Calculated properties

When CH₃(ads) on (Co,Si)-terminated CoSi(100) with CH₂CHCH₂(ads) already present at 3.4 nm⁻² (lateral cell area: 1.17 nm²) is calculated with rev-vdW-DF2, the shortest adsorbate-to-substrate C–Co bond distance is 2.00 Å and the d(C–H) in the adsorbate is 1.10 Å.